NiTi(001) [P2₁/m], 4.6 Å thick film
functional: HSE06 hybrid DFT
density of states within about 0.2 eV of the Fermi level: 0.454 states/eV per atom

MgTi [P4/nmm], (101) surface, 10.9 Å film
functional: r2SCAN meta-GGA
density of states within about 0.2 eV of the Fermi level: 0.678 states/eV per atom

La₃RhNi₂Sn₃ [P6̄2m]
functional: BEEF-vdW
density of states within about 0.2 eV of the Fermi level: 0.460 states/eV per atom

TaNi₄P₂(001) [P4₂/mnm], 5.2 Å thick film
functional: r2SCAN+rVV10
density of states within about 0.2 eV of the Fermi level: 0.844 states/eV per atom

Sc₃RhPd₂Ga₃ [P6̄2m]
functional: BEEF-vdW
density of states within about 0.2 eV of the Fermi level: 0.679 states/eV per atom

Pd₂Au₃CuSn₆(110) [C2/m], 4.1 Å thick film
functional: r2SCAN meta-GGA
density of states within about 0.2 eV of the Fermi level: 0.510 states/eV per atom

TiNb [I4/mmm]
functional: vdW-DF2
density of states within about 0.2 eV of the Fermi level: 1.882 states/eV per atom

BaPt₃(101̄0) [R3̄m], 5.2 Å thick film
functional: HSE06 hybrid DFT
density of states within about 0.2 eV of the Fermi level: 0.445 states/eV per atom